Calculations on MnRhRuO6 (P42nm) with r2SCAN yield a ρ_calc of 6.54 g/cc, a decomposition energy (negative if stable) of 16 meV per atom, a cohesive energy Ec of 4.94 eV atom⁻¹ and a Fermi-level density of states of 0.18 per eV per atom. Calculations on NaLiB2O4 (I-4) with r2SCAN yield a ρ_calc of 3.04 g/cc, a decomposition energy (negative if stable) of 78 meV per atom and a cohesive energy Ec of 5.72 eV atom⁻¹.